1. AsCaNa (P-62m): DFT (r2SCAN) rigidity modulus 32 GPa, Young modulus 76 GPa